NiCs2O3 (space group Cmcm), no spin / r²SCAN / volume: 22.8 Å³/atom
Pd4As2Se7 (space group P1) / r²SCAN / volume: 27.3 Å³/atom